Relaxed structures from a DFT study of Sn on Si's site next to interstitial Na in SiO2 (P3221)

They can include metastable forms and reference structures, such as a clean host or a free molecule. Learned potentials proposed many of the starting structures, and made any amorphous part.

A periodic cell (NaO96Si47Sn, charge +1), relaxed in HSE06:
145
Lattice="-12.4556 4.3147 0 -2.4911 -12.9442 0 7.4733 4.3147 10.9336" pbc="T T T"
Si -6.224 -10.632 0.047
Si -8.672 -6.378 0.007
Si -3.696 -6.381 0.009
Si -11.126 -2.04 0.016
Si -6.136 -2.048 0.006
Sn -1.17 -1.985 0.022
Si -8.531 2.179 0.103
O -4.71 -10.448 0.571
O -11.861 2.713 0.64
O -12.235 -6.176 0.692
O -7.243 -6.166 0.715
O -2.256 -6.1 0.665
O -9.702 -1.802 0.724
O -4.698 -1.776 0.696
O -7.103 2.435 0.783
O -2.266 -11.285 1.03
O -9.737 -6.874 1.111
O -12.208 -2.487 1.122
O -7.196 -2.48 1.141
O -4.748 -6.808 1.159
O -9.56 1.678 1.24
O -4.633 1.877 1.309
O -2.304 -2.592 1.417
Si -3.685 -10.946 1.72
Si -11.148 -6.586 1.826
Si -1.201 -6.576 1.784
Si -8.626 -2.241 1.84
Si -11.011 2.044 1.843
Si -6.19 -6.603 1.853
Si -3.784 -2.234 1.945
Si -6.09 2.051 1.975
O -1.651 -7.978 2.441
O 0.686 -3.592 2.375
O -1.735 0.624 2.383
O -6.65 -7.975 2.567
O -11.63 -7.932 2.564
O -9.085 -3.607 2.562
O -4.393 -3.556 2.605
O -6.542 0.677 2.681
O -3.516 -9.796 2.838
O -10.978 -5.404 2.914
O -1.151 -5.411 2.898
O -8.504 -1.07 2.942
O -6.13 -5.464 2.998
O -3.671 -1.053 3.036
O 1.566 -1.217 3.051
O -6.057 3.233 3.075
Si -2.589 -8.68 3.548
Si -0.217 -4.268 3.537
Si -10.053 -4.303 3.647
Si -2.621 0.032 3.606
Si -7.568 -8.614 3.732
Si -5.221 -4.352 3.72
Si -7.575 -0.009 3.715
Si -10.028 4.293 3.699
O -3.509 -7.548 4.231
O -11.011 -3.193 4.32
O -1.119 -3.163 4.275
O -3.464 1.213 4.283
O 1.415 1.04 4.359
O -8.516 1.114 4.382
O -8.444 -7.471 4.459
O -6.172 -3.336 4.536
O 0.738 -4.96 4.626
O -1.682 -9.37 4.687
O -4.187 -5.045 4.744
O -1.644 -0.636 4.701
O -9.136 -4.975 4.805
O -9.061 3.67 4.828
O -6.728 -0.766 4.87
O -4.155 3.656 4.869
Si -3.659 -6.426 5.373
Si 1.242 -6.29 5.353
Si -1.212 -2.02 5.409
Si 1.284 2.232 5.436
Si -8.643 2.268 5.504
Si -3.659 2.256 5.489
Si -8.653 -6.319 5.553
Si -6.287 -2.129 5.592
O -9.792 -1.551 6.005
O -2.277 -6.138 6.141
O 0.203 -1.827 6.149
O 2.717 2.508 6.12
O -7.219 2.486 6.219
O -2.269 2.517 6.247
O -4.754 -6.969 6.428
O -7.275 -6.021 6.399
O -4.902 -1.921 6.373
O 0.233 -6.759 6.523
O -2.321 -2.457 6.492
O -4.747 1.642 6.512
O 2.711 -2.496 6.592
O 0.234 1.801 6.578
O -7.432 -2.553 6.685
O -7.253 6.201 6.66
Si -8.898 -2.073 7.209
Si -6.067 -6.692 7.279
Si -1.188 -6.551 7.257
Si -3.664 -2.274 7.344
Si 1.274 -2.253 7.278
Si -6.136 1.934 7.271
Si -1.168 2.055 7.325
Si 3.729 2.067 7.289
O 2.879 -7.731 7.824
O -4.06 4.882 7.942
O -1.629 -7.926 7.973
O 0.821 -3.62 8.005
O -6.685 0.59 7.969
O -1.629 0.69 8.041
O 3.276 0.693 7.984
O -3.958 -3.677 8.102
Na -7.566 -4.333 8.207
O -5.756 -5.565 8.429
O -1.069 -5.396 8.377
O 3.756 -5.343 8.399
O -3.513 -1.102 8.436
O 1.38 -1.082 8.384
O -5.901 3.037 8.411
O -1.006 3.22 8.428
O 3.749 3.23 8.423
Si 2.095 -8.494 9.033
Si -0.148 -4.291 9.107
Si -7.633 -0.04 9.109
Si -2.586 0.012 9.147
Si 2.344 -0.012 9.1
Si -5.036 4.219 9.054
Si -0.049 4.318 9.108
Si -4.868 -4.419 9.191
O -6.065 5.341 9.562
O -5.965 -3.36 9.77
O -1.096 -3.171 9.77
O -3.536 1.126 9.821
O 1.441 1.095 9.841
O -0.973 5.42 9.84
O 1.172 -7.49 9.86
O 3.941 -3.257 9.871
O 5.816 3.908 9.948
O -6.693 -0.86 10.13
O 3.285 -0.732 10.192
O 0.891 3.632 10.219
O 0.736 -4.963 10.284
O -1.68 -0.669 10.293
O -4.126 3.657 10.26
O -4.027 -5.047 10.389
Si -6.155 -2.171 10.887

A periodic cell (NaO96Si47Sn, net moment 1 μB), relaxed in HSE06:
145
Lattice="-12.4556 4.3147 0 -2.4911 -12.9442 0 7.4733 4.3147 10.9336" pbc="T T T"
Si -13.639 -6.399 0.017
Si -1.131 -2.112 0.013
Si -11.117 -2.036 0.011
Si -8.622 -6.303 0.051
Si -8.733 2.118 0.208
O -2.286 -6.225 0.584
O -4.643 -1.793 0.553
O -4.702 -10.335 0.686
O -12.218 -6.072 0.696
O -9.711 -1.832 0.782
O -12.174 2.372 0.77
O -7.259 2.462 0.762
O -7.272 -6.011 0.867
O -7.131 -2.452 0.91
O -9.752 -6.932 1.021
O -4.784 -6.845 1.066
O -2.218 -2.538 1.122
O -12.239 -2.438 1.09
O -4.696 1.931 1.09
O -2.237 -11.13 1.166
O -9.707 1.831 1.464
Si -8.494 -2.318 1.724
Si -3.672 -10.824 1.828
Si -11.131 -6.574 1.776
Si -1.227 -6.53 1.754
Si -3.661 -2.227 1.759
Si -6.105 2.1 1.822
Si -6.149 -6.569 1.869
Si -11.203 2.065 2.01
O -8.754 -3.789 2.331
O -6.62 -7.955 2.543
O -11.694 -7.883 2.531
O -4.207 -3.562 2.473
O -6.433 0.682 2.524
O -1.687 0.768 2.546
O -1.623 -7.864 2.572
O -1.236 -5.256 2.74
O -10.855 -5.396 2.827
O 0.813 -3.577 2.835
O -3.565 -1.036 2.847
O -3.529 -9.656 2.934
O -8.277 -1.171 2.881
O -5.925 -5.472 3.022
O 1.29 -0.982 3.006
O -6.042 3.243 2.958
Si -9.872 -4.255 3.41
Si -5.028 -4.297 3.647
Si -7.338 -0.055 3.606
Si -2.666 0.062 3.615
Si -7.597 -8.59 3.657
Si -2.578 -8.58 3.658
Si -0.388 -4.297 3.713
O -10.665 -2.906 3.722
Si -10.093 4.342 3.666
Na -10.04 -0.572 4.204
O -8.534 -7.44 4.283
O -1.342 -3.126 4.28
O -8.372 0.992 4.313
O -3.614 1.182 4.283
O -3.495 -7.482 4.387
O -5.991 -3.243 4.382
O 1.528 1.104 4.513
O -9.09 3.522 4.63
O -9.135 -4.901 4.708
O -4.028 -4.93 4.738
O -1.651 -9.314 4.759
O -6.479 -0.724 4.777
O -1.815 -0.629 4.802
O -4.23 3.671 4.829
O 0.325 -5.102 4.886
Si -8.676 -6.281 5.402
Si -8.637 2.189 5.397
Sn 0.851 -6.961 5.531
Si -3.633 -6.303 5.482
Si -6.141 -2.12 5.524
Si -1.313 -2.017 5.455
Si -3.738 2.273 5.466
Si 1.29 2.304 5.555
O 0.179 -1.82 6.034
O -7.266 -6.069 6.145
O -9.824 -1.885 6.144
O -2.223 -6.034 6.212
O -7.302 2.499 6.228
O -2.326 2.503 6.205
O -4.768 -1.898 6.323
O 2.662 2.643 6.328
O 2.633 -2.66 6.354
O -4.768 -6.742 6.539
O -7.296 -2.551 6.541
O -4.809 1.737 6.545
O -7.279 6.196 6.485
O 0.171 1.867 6.628
O -2.26 -2.489 6.672
Si 1.249 -2.327 7.133
Si -8.744 -2.317 7.231
Si -6.196 -6.543 7.25
Si -6.195 2.02 7.307
Si -1.27 2.027 7.329
Si 3.812 2.067 7.308
O 0.075 -6.864 7.368
Si -3.673 -2.32 7.423
Si -1.442 -6.437 7.58
O 0.728 -3.666 7.852
O 3.383 0.619 7.873
O -4.163 5.015 7.941
O 3.3 -8.011 7.976
O -1.719 0.617 7.969
O -6.69 0.66 8.003
O -4.096 -3.699 8.144
O -2.306 -7.657 8.154
O 1.488 -1.158 8.222
O 3.896 -5.491 8.366
O -6.082 -5.412 8.391
O -5.985 3.175 8.411
O -3.558 -1.164 8.543
O -1.203 3.108 8.529
O 4.005 3.099 8.528
O -1.382 -5.183 8.599
Si 2.419 -0.074 8.966
Si -0.141 -4.266 9.076
Si -7.635 -0.084 9.081
Si -5.046 4.298 9.089
Si 2.448 -8.687 9.16
Si -5.1 -4.417 9.187
Si -2.614 -0.015 9.159
Si -0.323 4.253 9.247
O 1.518 1.065 9.662
O 3.838 -3.328 9.774
O -0.838 -3.037 9.826
O -3.534 1.121 9.829
O -5.999 5.373 9.818
O 1.538 -7.608 9.922
O -6.008 -3.31 9.919
O 0.95 3.606 9.997
O 0.863 -5.049 10.068
O 3.303 -0.786 10.105
O -6.683 -0.768 10.187
O -4.069 3.644 10.197
O 5.941 3.591 10.243
O -4.258 -5.257 10.274
O -1.658 -0.616 10.311
O -1.239 5.066 10.291
Si 1.43 2.262 10.738
Si 1.367 -6.337 10.886
Si 3.747 -2.139 10.853

A periodic cell (NaO96Si47Sn, charge +1), relaxed in DD-r2SCAN (41.7% exact exchange):
145
Lattice="-12.2604 4.2471 0 -2.4521 -12.7414 0 7.3562 4.2471 10.7833" pbc="T T T"
Si -6.137 -10.433 0.026
Si -10.958 -1.974 -0.001
Sn -1.154 -1.911 0.015
Si -8.403 2.164 0.087
O -4.624 -10.27 0.521
O -12.025 -6.086 0.636
O -2.185 -6 0.608
O -4.596 -1.745 0.648
O -11.654 2.681 0.613
O -7.1 -6.051 0.652
O -9.52 -1.751 0.654
O -6.965 2.398 0.719
O -2.221 -11.114 1.032
O -9.554 -6.754 1.114
O -11.982 -2.44 1.136
O -7.057 -2.434 1.146
O -4.644 -6.693 1.159
O -9.387 1.651 1.242
O -4.539 1.838 1.292
O -2.244 -2.543 1.408
Si -3.645 -10.788 1.682
Si -10.979 -6.505 1.785
Si -6.096 -6.514 1.807
Si -1.18 -6.488 1.75
Si -8.501 -2.218 1.795
Si -10.84 1.998 1.815
Si -3.727 -2.225 1.908
Si -5.998 1.993 1.924
O 0.644 -3.561 2.305
O -1.762 0.586 2.306
O -1.654 -7.886 2.364
O -11.472 -7.856 2.478
O -6.583 -7.886 2.472
O -8.996 -3.585 2.46
O -4.346 -3.553 2.514
O -6.48 0.623 2.584
O -3.505 -9.67 2.818
O -10.855 -5.357 2.897
O -1.172 -5.352 2.878
O -8.421 -1.09 2.927
O -6.074 -5.417 2.978
O 1.505 -1.227 3.037
O -3.653 -1.078 3.021
O -5.992 3.14 3.042
Si -2.594 -8.535 3.485
Si -0.258 -4.189 3.477
Si -2.631 0.036 3.547
Si -9.941 -4.233 3.576
Si -7.504 -0.002 3.647
Si -9.907 4.232 3.637
Si -7.485 -8.48 3.655
Si -5.185 -4.279 3.653
O -3.497 -7.374 4.112
O -10.882 -3.106 4.214
O -1.145 -3.065 4.177
O 1.362 1.079 4.241
O -3.472 1.224 4.185
O -8.354 -7.323 4.336
O -8.424 1.147 4.264
O -6.124 -3.224 4.402
O 0.685 -4.834 4.588
O -1.709 -9.172 4.655
O -9.018 -4.855 4.742
O -4.179 -4.921 4.719
O -1.654 -0.575 4.658
O -6.663 -0.696 4.827
O -4.115 3.643 4.81
O -8.958 3.661 4.791
Si -3.605 -6.297 5.284
Si 1.216 -6.163 5.266
Si -1.189 -1.952 5.327
Si 1.262 2.229 5.349
Si -8.518 -6.199 5.448
Si -8.506 2.26 5.414
Si -3.598 2.252 5.4
Si -6.194 -2.063 5.495
O -9.61 -1.518 5.871
O -2.205 -6.027 5.996
O 0.243 -1.779 6.01
O 2.704 2.49 5.987
O -7.066 2.448 6.072
O -2.181 2.486 6.086
O -4.791 -1.885 6.219
O -7.127 -5.931 6.254
O -4.632 -6.874 6.37
O -2.239 -2.403 6.445
O 0.261 -6.641 6.46
O 2.707 -2.458 6.529
O -4.625 1.647 6.471
O 0.274 1.765 6.516
O -7.293 -2.507 6.607
O -7.113 6.114 6.578
Si -1.174 -6.457 7.143
Si -8.764 -2.049 7.089
Si -5.969 -6.62 7.163
Si -3.61 -2.255 7.232
Si 1.258 -2.232 7.163
Si -6.042 1.896 7.164
Si -1.147 2.003 7.204
Si 3.671 2.028 7.17
O 2.806 -7.637 7.657
O -1.644 -7.83 7.814
O 0.768 -3.595 7.842
O -6.612 0.551 7.813
O 3.193 0.658 7.824
O -4.036 4.754 7.776
O -3.937 -3.661 7.938
O -1.655 0.644 7.869
Na -7.481 -4.303 8.056
O -5.703 -5.526 8.338
O -1.1 -5.336 8.284
O 3.651 -5.282 8.295
O 1.33 -1.098 8.293
O -5.882 2.975 8.326
O -1.025 3.131 8.332
O 3.663 3.158 8.32
O -3.511 -1.119 8.352
Si 2.026 -8.343 8.885
Si -5.009 4.164 8.913
Si -0.19 -4.211 8.967
Si -7.554 -0.031 8.967
Si -2.594 0.02 9.004
Si 2.274 0.001 8.962
Si -0.089 4.255 8.968
Si -4.83 -4.359 9.052
O -5.986 5.331 9.379
O -5.915 -3.288 9.59
O -1.119 -3.067 9.584
O -3.524 1.157 9.636
O 1.112 -7.312 9.663
O 3.841 -3.153 9.679
O 1.38 1.127 9.654
O -1.005 5.371 9.657
O 5.69 3.903 9.825
O -6.629 -0.812 10.011
O 3.209 -0.66 10.079
O -4.115 3.646 10.135
O 0.845 3.626 10.102
O 0.684 -4.829 10.164
O -1.69 -0.605 10.168
O -3.994 -4.929 10.265
Si -6.073 -2.126 10.72
Si -1.183 -1.994 10.772
Si 3.72 -1.999 10.778
Si 1.314 2.261 10.778

A periodic cell (NaO96Si47Sn, net moment 1 μB), relaxed in DD-r2SCAN (41.7% exact exchange):
145
Lattice="-12.2604 4.2471 0 -2.4521 -12.7414 0 7.3562 4.2471 10.7833" pbc="T T T"
Si -13.417 -6.247 0.016
Si -1.105 -2.051 0.002
Si -10.921 -1.972 0.006
Si -8.465 -6.155 0.057
Si -8.587 2.16 0.191
O -2.19 -6.107 0.517
O -4.523 -1.762 0.52
O -4.575 -10.148 0.639
O -11.973 -5.977 0.641
O -9.494 -1.796 0.721
O -11.933 2.345 0.695
O -7.104 2.436 0.716
O -7.07 -5.902 0.78
O -6.95 -2.484 0.954
O -9.528 -6.766 1.089
O -4.63 -6.736 1.11
O -11.995 -2.385 1.11
O -4.568 1.935 1.133
O -2.152 -10.935 1.191
O -2.132 -2.481 1.15
O -9.514 1.795 1.448
Si -1.194 -6.443 1.718
Si -8.335 -2.317 1.699
Si -3.587 -2.205 1.744
Si -3.601 -10.659 1.804
Si -10.946 -6.471 1.765
Si -6.024 -6.472 1.841
Si -5.995 2.072 1.805
Si -11.014 2.017 1.954
O -8.658 -3.772 2.278
O -4.142 -3.541 2.419
O -11.516 -7.789 2.465
O -6.546 -7.846 2.469
O -1.626 -7.782 2.481
O -6.338 0.653 2.464
O -1.683 0.727 2.463
O -1.255 -5.215 2.74
O 0.776 -3.554 2.737
O -10.752 -5.318 2.848
O -3.539 -1.044 2.848
O -3.506 -9.534 2.941
O -8.136 -1.189 2.857
O -5.855 -5.406 3.015
O 1.25 -0.993 2.966
O -5.985 3.184 2.956
Si -9.76 -4.176 3.376
Si -7.504 -8.433 3.609
Si -2.563 -8.432 3.605
Si -4.975 -4.216 3.605
Si -7.237 -0.045 3.556
Si -2.644 0.072 3.563
Si -9.965 4.282 3.605
Si -0.405 -4.224 3.655
O -10.521 -2.818 3.651
Na -9.901 -0.55 4.074
O -8.412 -7.264 4.207
O -1.331 -3.039 4.196
O -8.275 1.012 4.21
O -3.568 1.213 4.194
O -3.455 -7.301 4.289
O -5.929 -3.133 4.282
O 1.458 1.139 4.386
O -8.992 3.505 4.612
O -1.647 -9.11 4.732
O -9.025 -4.771 4.684
O -4.003 -4.799 4.732
O 0.321 -4.984 4.832
O -6.403 -0.654 4.76
O -1.795 -0.575 4.759
O -4.176 3.665 4.787
Si -8.518 -6.137 5.343
Si -8.5 2.171 5.324
Si -3.565 -6.173 5.42
Si -1.273 -1.955 5.377
Si -3.659 2.276 5.389
Sn 0.867 -6.81 5.467
Si -6.031 -2.051 5.453
Si 1.282 2.297 5.467
O 0.223 -1.774 5.915
O -7.094 -5.931 6.035
O -9.611 -1.825 6.019
O -2.15 -5.928 6.118
O -7.141 2.459 6.098
O -2.237 2.491 6.085
O -4.634 -1.85 6.185
O 2.678 2.586 6.184
O 2.631 -2.624 6.32
O -4.646 -6.641 6.503
O -7.128 -2.502 6.509
O -4.679 1.723 6.489
O -7.095 6.113 6.461
O -2.171 -2.446 6.608
O 0.218 1.843 6.57
Si 1.232 -2.301 7.045
Si -8.592 -2.281 7.137
Si -6.086 -6.449 7.163
Si -6.084 1.969 7.202
Si -1.23 1.992 7.225
Si 3.771 2.021 7.211
O 0.148 -6.638 7.292
Si -3.594 -2.292 7.313
Si -1.388 -6.338 7.48
O 0.656 -3.62 7.727
O 3.327 0.579 7.742
O 3.202 -7.905 7.824
O -6.603 0.608 7.849
O -1.707 0.589 7.826
O -4.137 4.908 7.79
O -2.162 -7.641 7.963
O -4.061 -3.664 7.987
O 1.438 -1.157 8.15
O -5.998 -5.371 8.341
O 3.811 -5.436 8.308
O -5.919 3.087 8.332
O -1.194 3.04 8.44
O 3.894 3.04 8.437
O -1.417 -5.137 8.542
O -3.512 -1.169 8.452
Si 2.354 -0.051 8.848
Si 2.369 -8.536 9.032
Si -0.195 -4.184 8.964
Si -7.543 -0.061 8.962
Si -2.59 0 9.029
Si -4.999 4.234 8.962
Si -5.054 -4.309 9.068
Si -0.331 4.208 9.107
O 1.473 1.128 9.468
O 3.749 -3.2 9.584
O -5.946 5.321 9.648
O -5.966 -3.168 9.712
O -0.901 -2.945 9.663
O -3.503 1.148 9.655
O 1.481 -7.441 9.768
O 0.815 -4.905 9.976
O 3.207 -0.705 10.03
O 0.862 3.606 9.988
O -1.263 5.135 10.009
O -6.606 -0.669 10.109
O -4.02 3.637 10.084
O 5.821 3.577 10.119
O -4.217 -5.034 10.223
O -1.643 -0.544 10.199
Si 1.416 2.248 10.609
Si 1.359 -6.191 10.745
Si 3.705 -2.062 10.704

A periodic cell (NaO96Si47Sn, charge +1), relaxed in r2SCAN:
145
Lattice="-12.2978 4.2601 0 -2.4596 -12.7802 0 7.3787 4.2601 10.8319" pbc="T T T"
Si -6.152 -10.453 0.026
Si -10.989 -1.965 -0.001
Sn -1.163 -1.912 0.024
Si -8.426 2.179 0.084
O -4.619 -10.289 0.507
O -12.035 -6.092 0.618
O -7.094 -6.049 0.632
O -2.163 -6.011 0.593
O -9.524 -1.737 0.63
O -4.581 -1.747 0.632
O -11.668 2.705 0.6
O -6.962 2.41 0.693
O -2.204 -11.154 1.058
O -9.554 -6.783 1.144
O -4.633 -6.718 1.189
O -11.988 -2.46 1.166
O -7.054 -2.447 1.174
O -9.397 1.652 1.266
O -4.529 1.83 1.314
O -2.231 -2.609 1.441
Si -3.653 -10.83 1.692
Si -11.006 -6.536 1.794
Si -6.111 -6.543 1.815
Si -1.174 -6.52 1.762
Si -8.525 -2.232 1.799
Si -10.874 1.998 1.825
Si -3.735 -2.257 1.916
Si -6.013 1.983 1.926
O 0.641 -3.595 2.297
O -1.773 0.56 2.298
O -1.658 -7.942 2.356
O -9.033 -3.622 2.441
O -11.51 -7.912 2.465
O -6.611 -7.941 2.453
O -4.373 -3.603 2.501
O -6.505 0.59 2.567
O -3.539 -9.717 2.858
O -10.911 -5.392 2.936
O -1.191 -5.389 2.918
O -6.122 -5.46 3.021
O -8.475 -1.111 2.963
O 1.481 -1.244 3.074
O -3.675 -1.111 3.053
O -6.034 3.126 3.07
Si -2.614 -8.559 3.503
Si -0.268 -4.202 3.497
Si -9.98 -4.246 3.59
Si -2.649 0.03 3.563
Si -7.52 -8.513 3.664
Si -5.221 -4.298 3.674
Si -7.54 -0.002 3.661
Si -9.951 4.247 3.652
O -3.528 -7.371 4.101
O -10.933 -3.101 4.215
O -1.17 -3.061 4.184
O 1.347 1.108 4.234
O -3.512 1.232 4.185
O -8.409 -7.34 4.327
O -8.469 1.171 4.259
O -6.174 -3.215 4.396
O 0.69 -4.817 4.634
O -1.724 -9.166 4.707
O -1.659 -0.549 4.702
O -4.21 -4.91 4.775
O -9.039 -4.845 4.775
O -8.995 3.7 4.833
O -4.129 3.674 4.842
O -6.685 -0.667 4.868
Si -3.61 -6.306 5.308
Si 1.227 -6.171 5.294
Si -1.179 -1.947 5.355
Si 1.272 2.249 5.375
Si -8.524 2.279 5.436
Si -3.602 2.263 5.422
Si -8.536 -6.215 5.464
Si -6.207 -2.056 5.517
O -9.612 -1.511 5.883
O -2.185 -6.025 5.998
O 0.281 -1.768 6.014
O 2.739 2.513 5.994
O -7.058 2.474 6.071
O -2.157 2.5 6.083
O -4.772 -1.88 6.211
O -7.118 -5.952 6.255
O -4.608 -6.924 6.421
O 0.285 -6.666 6.512
O -2.206 -2.415 6.508
O -4.611 1.647 6.527
O 2.749 -2.477 6.584
O 0.305 1.756 6.569
O -7.109 6.127 6.625
O -7.291 -2.518 6.659
Si -8.785 -2.062 7.125
Si -5.973 -6.663 7.194
Si -1.175 -6.481 7.176
Si 1.275 -2.248 7.197
Si -6.057 1.898 7.196
Si -1.143 1.996 7.233
Si 3.69 2.027 7.202
Si -3.612 -2.269 7.264
O 2.806 -7.683 7.668
O -1.659 -7.877 7.825
O -6.643 0.531 7.823
O 3.203 0.634 7.838
O -4.048 4.731 7.792
O -3.95 -3.7 7.947
O 0.767 -3.633 7.853
O -1.667 0.615 7.879
Na -7.517 -4.352 8.085
O -1.128 -5.365 8.345
O -5.727 -5.571 8.396
O 3.637 -5.314 8.359
O -3.551 -1.135 8.412
O 1.321 -1.122 8.357
O -5.931 2.973 8.389
O -1.05 3.12 8.391
O 3.657 3.15 8.382
Si 2.02 -8.366 8.928
Si -0.201 -4.22 9.007
Si -7.59 -0.025 9.007
Si -2.617 0.023 9.044
Si 2.274 0.003 9.005
Si -5.042 4.181 8.954
Si -0.103 4.268 9.008
Si -4.85 -4.374 9.091
O -6.03 5.378 9.38
O -5.948 -3.284 9.614
O -1.14 -3.054 9.607
O 1.089 -7.315 9.687
O 3.829 -3.138 9.7
O 1.361 1.149 9.675
O -3.556 1.185 9.654
O -1.037 5.401 9.68
O 5.709 3.953 9.891
O -6.649 -0.782 10.078
O 0.684 -4.813 10.231
O -1.705 -0.577 10.235
O 3.221 -0.625 10.154
O -4.147 3.689 10.207
O 0.846 3.668 10.167
O -4.002 -4.915 10.328
Si -6.085 -2.121 10.767
Si -1.18 -1.985 10.821
Si 3.739 -1.991 10.831
Si 1.325 2.279 10.826

A periodic cell (NaO96Si47Sn, net moment 1 μB), relaxed in r2SCAN:
145
Lattice="-12.2978 4.2601 0 -2.4596 -12.7802 0 7.3787 4.2601 10.8319" pbc="T T T"
Si -13.454 -6.248 0.014
Si -10.952 -1.974 0.003
Si -1.108 -2.045 0.001
Si -8.487 -6.166 0.05
Si -8.608 2.192 0.183
O -2.171 -6.107 0.49
O -4.515 -1.76 0.511
O -4.56 -10.164 0.626
O -11.983 -5.987 0.62
O -7.058 -5.92 0.744
O -9.501 -1.799 0.706
O -11.944 2.368 0.664
O -7.102 2.455 0.696
O -6.943 -2.531 0.988
O -9.529 -6.795 1.117
O -4.611 -6.771 1.138
O -12.014 -2.41 1.131
O -2.131 -10.976 1.218
O -2.114 -2.492 1.182
O -4.552 1.942 1.172
O -9.521 1.791 1.461
Si -1.199 -6.477 1.72
Si -8.354 -2.346 1.712
Si -3.605 -10.705 1.815
Si -10.975 -6.507 1.771
Si -6.035 -6.504 1.843
Si -3.594 -2.223 1.76
Si -6.008 2.074 1.816
Si -11.045 2.013 1.949
O -8.692 -3.819 2.282
O -11.556 -7.852 2.447
O -4.154 -3.586 2.413
O -1.692 0.693 2.445
O -6.574 -7.897 2.456
O -1.648 -7.843 2.458
O -6.351 0.628 2.453
O 0.768 -3.597 2.709
O -1.29 -5.26 2.777
O -10.813 -5.364 2.893
O -8.167 -1.21 2.885
O -3.577 -1.067 2.892
O -3.54 -9.595 2.99
O -5.899 -5.439 3.045
O 1.231 -1.02 2.995
O -6.031 3.18 2.994
Si -9.809 -4.201 3.396
Si -7.537 -8.459 3.626
Si -2.586 -8.46 3.621
Si -5.006 -4.232 3.623
O -10.579 -2.82 3.635
Si -7.263 -0.044 3.572
Si -2.659 0.07 3.581
Si -10.011 4.293 3.616
Si -0.419 -4.24 3.668
Na -9.941 -0.538 4.08
O -8.454 -7.269 4.211
O -1.353 -3.03 4.189
O -8.313 1.038 4.205
O -3.591 1.235 4.196
O -3.492 -7.309 4.286
O -5.974 -3.125 4.277
O 1.43 1.165 4.366
O -9.067 -4.764 4.734
O -9.03 3.547 4.663
O -1.649 -9.1 4.776
O -4.03 -4.793 4.781
O -6.426 -0.626 4.806
O -1.797 -0.552 4.802
O -4.188 3.702 4.827
O 0.321 -4.965 4.878
Si -3.575 -6.189 5.449
Si -8.535 -6.148 5.376
Si -1.265 -1.956 5.398
Si -8.518 2.191 5.353
Si -3.656 2.295 5.415
Sn 0.871 -6.833 5.495
Si -6.041 -2.048 5.477
Si 1.296 2.315 5.484
O 0.254 -1.774 5.918
O -7.085 -5.93 6.045
O -9.609 -1.81 6.022
O -2.134 -5.949 6.134
O -7.13 2.483 6.103
O -2.209 2.516 6.092
O -4.61 -1.844 6.175
O 2.726 2.598 6.173
O 2.669 -2.643 6.379
O -4.658 1.721 6.544
O -7.078 6.113 6.527
O -4.636 -6.68 6.564
O -7.115 -2.517 6.572
O 0.254 1.842 6.622
O -2.144 -2.47 6.654
Si 1.24 -2.318 7.082
Si -6.1 -6.478 7.203
Si -8.609 -2.29 7.17
Si -6.092 1.964 7.234
Si 3.792 2.017 7.243
Si -3.594 -2.308 7.337
Si -1.219 1.991 7.258
O 0.181 -6.655 7.361
Si -1.382 -6.379 7.515
O 0.65 -3.656 7.748
O 3.202 -7.949 7.836
O -1.709 0.566 7.838
O 3.331 0.558 7.761
O -4.163 4.898 7.807
O -6.624 0.579 7.857
O -2.144 -7.72 7.963
O -4.082 -3.699 7.993
O 1.413 -1.171 8.213
O 3.802 -5.469 8.376
O -6.036 -5.406 8.409
O -5.959 3.075 8.397
O -3.539 -1.187 8.5
O -1.213 3.028 8.504
O 3.877 3.041 8.489
O -1.444 -5.18 8.603
Si 2.343 -0.043 8.891
Si -0.214 -4.198 9.005
Si -7.577 -0.055 9.003
Si -5.03 4.245 9.008
Si 2.359 -8.556 9.07
Si -5.084 -4.31 9.108
Si -2.606 0 9.064
Si -0.34 4.221 9.15
O 1.452 1.163 9.486
O 3.74 -3.179 9.597
O -6.012 -3.145 9.722
O -0.947 -2.938 9.672
O -3.536 1.167 9.671
O -5.997 5.349 9.676
O 1.459 -7.447 9.8
O -1.293 5.199 10.002
O 0.811 -4.883 10.052
O 3.2 -0.67 10.106
O 0.842 3.648 10.091
O -6.632 -0.63 10.183
O 5.832 3.616 10.179
O -4.038 3.675 10.154
O -4.232 -4.992 10.3
O -1.652 -0.519 10.262
Si 1.42 2.262 10.669
Si 1.369 -6.194 10.8
Si 3.72 -2.052 10.75
